{"compound": "α-cristobalite SiO2(101) with 4.9 single silanols per nm²", "system": "reaction O-AlMeCl* + O3 → O-AlCl(CH2-OOOH)* (oxidant's insertion; following O-H* + AlMe2Cl → O-AlMeCl* + CH4; the grafted Al is bonded to one O and one OH of the surface), 1.63 nm² cell", "method": "r²SCAN+rVV10", "remark": "the saddle may be that of another motion", "ZPE correction to the activation barrier, relative to the adsorbed state [eV]": -0.04, "zero-point energy correction to the transition-state energy relative to the separated reactants [eV]": 0.00}